Crystal, Space group, Case, Theory, Density of states within about 0.4 eV of the Fermi level [states/eV per atom]
YZr₄O₉, "P1, No. 1", "neutral point defect Vac_O (site 9 of 9), 28-atom cell", hybrid DFT (HSE06), 0.022
Nb₂Co₅Ir, "I4/mmm, No. 139", -, DFT (LDA), 1.039
ScPt₂Zn₃, "P6/mmm, No. 191", "neutral point defect Vac_Zn, 36-atom cell", DFT (LDA), 0.467
Pt3Ni3Ge2Si4, Pmm2, -, optB88-vdW, 0.295
Ir3NiSi2, P-4m2, "neutral Ni vacancy, 24-atom cell", DFT-PBEsol, 0.688
MgTi2Rh3, P4/mmm, -, hybrid DFT (HSE06), 0.499
In3Al5P6Sb2, Cm, -, hybrid DFT (HSE06), 0.046
Pd₂InO₄, "I4₁/a, No. 88", "neutral point defect Hᵢ, 28-atom cell", hybrid DFT (HSE06), 0.135